the ZnO (112̄0)/Fe (110) interface was studied in r2SCAN+rVV10, where its spacing equals 1.45 Å.
Within r2SCAN+rVV10, the Hf-ended SrHfO₃ (010)/Hf (0001) interface is found to have a spacing of 1.45 Å.